Simulation summary

Ga2Si2S7 (No. 12) | SCAN | heat of formation: -0.50 eV atom⁻¹